Calculated properties

We ran r2SCAN+rVV10 on Be-substituted wurtzite ZnO (4.17% cation-site substitution) (stress-free, one quasi-random Zn46Be2O48 cell) (remark: not checked against measurements) and found that its static permittivity perpendicular to c (at fixed strain) is 8.68 and its static permittivity along c (at fixed strain) is 9.44.
When Ca and Hf co-doped wurtzite GaN (16.7% and 16.7% of cation sites, respectively) ((0001) film at +2% biaxial strain, one quasi-random Ga32Ca8Hf8N48 cell) is calculated with r2SCAN+rVV10 (remark: not checked against measurements), the static permittivity perpendicular to c (at fixed strain) is 11.60 and the static permittivity along c (at fixed strain) is 14.41.
When Li and Hf co-doped wurtzite GaN (2.08% and 4.17% of cation sites, respectively) (stress-free, one quasi-random Ga45Hf2LiN48 cell) is calculated with HSE (remark: not checked against measurements), the static permittivity perpendicular to c (at fixed strain) is 9.51 and the static permittivity along c (at fixed strain) is 10.79.
When Zn,O-codoped wurtzite Al0.67Sc0.33N with 2.08% of the cation sites occupied by Zn and 2.08% of the anion sites by O (stress-free, one quasi-random Al31Sc16ZnN47O cell) is calculated with r2SCAN+rVV10, the static permittivity perpendicular to c (at fixed strain) is 9.42 and the static permittivity along c (at fixed strain) is 13.87.
We ran GGA-PBEsol on wurtzite-phase GaN ((0001) film at -3% biaxial strain) (remark: not checked against measurements) and found that its static permittivity perpendicular to c (at fixed strain) is 9.37 and its static permittivity along c (at fixed strain) is 10.79.
We ran GGA-PBEsol on Mg and Si co-doped wurtzite AlN (16.7% and 16.7% of cation sites, respectively) ((0001) film at +3% biaxial strain, one quasi-random Al32Mg8Si8N48 cell) (remark: not checked against measurements) and found that its static permittivity perpendicular to c (at fixed strain) is 9.37 and its static permittivity along c (at fixed strain) is 10.79.
When wurtzite-phase ZnS (stress-free) is calculated with LDA (remark: not checked against measurements), the static permittivity perpendicular to c (at fixed strain) is 8.48, the static permittivity along c (at fixed strain) is 8.99, the optical permittivity perpendicular to c is 6.08 and the optical permittivity along c is 6.21.
When Sr and Zr co-doped wurtzite GaN (25% and 25% of cation sites, respectively) (stress-free, one quasi-random Ga24Sr12Zr12N48 cell) is calculated with HSE (remark: not checked against measurements), the static permittivity perpendicular to c (at fixed strain) is 14.04 and the static permittivity along c (at fixed strain) is 17.24.
When Sc-substituted wurtzite AlN (33.3% cation-site substitution) ((0001) film at +3% biaxial strain, one quasi-random Al32Sc16N48 cell) is calculated with LDA (remark: not checked against measurements), the static permittivity perpendicular to c (at fixed strain) is 10.22 and the static permittivity along c (at fixed strain) is 18.62.
We ran r²SCAN on Sc-substituted wurtzite GaN (41.7% cation-site substitution) ((0001) film at +3% biaxial strain, one quasi-random Ga28Sc20N48 cell) (remark: not checked against measurements) and found that its static permittivity perpendicular to c (at fixed strain) is 11.73 and its static permittivity along c (at fixed strain) is 17.33.
We ran HSE on Be and Zr co-doped wurtzite AlN (4.17% and 4.17% of cation sites, respectively) (stress-free, one quasi-random Al44Be2Zr2N48 cell) and found that its static permittivity perpendicular to c (at fixed strain) is 8.29 and its static permittivity along c (at fixed strain) is 10.06.
We ran LDA on In-substituted wurtzite Ga0.75Sc0.25N (2.08% cation-site substitution) (stress-free, one quasi-random Ga35Sc12InN48 cell) (remark: not checked against measurements) and found that its static permittivity perpendicular to c (at fixed strain) is 10.71 and its static permittivity along c (at fixed strain) is 12.86.
We ran GGA-PBEsol on Mg and V co-doped wurtzite AlN (16.7% and 8.33% of cation sites, respectively) (stress-free, one quasi-random Al36Mg8V4N48 cell) and found that its static permittivity perpendicular to c (at fixed strain) is 9.91 and its static permittivity along c (at fixed strain) is 11.90.
We ran r2SCAN+rVV10 on Zn-substituted wurtzite BeO (16.7% cation-site substitution) (stress-free, one quasi-random Be40Zn8O48 cell) (remark: not checked against measurements) and found that its static permittivity perpendicular to c (at fixed strain) is 7.39, its static permittivity along c (at fixed strain) is 8.28, its optical permittivity perpendicular to c is 3.14 and its optical permittivity along c is 3.21.
When wurtzite AlN with O on 6.25% of the anion sites and compensating vacancies on 2.08% of the cation sites (stress-free, Al47N45O3 cell) is calculated with r2SCAN+rVV10, the static permittivity perpendicular to c (at fixed strain) is 7.55 and the static permittivity along c (at fixed strain) is 9.19.
When wurtzite ZnO with Be on 50% of the cation sites (stress-free, one quasi-random Zn24Be24O48 cell) is calculated with r2SCAN+rVV10 (remark: not checked against measurements), the static permittivity perpendicular to c (at fixed strain) is 8.91 and the static permittivity along c (at fixed strain) is 9.33.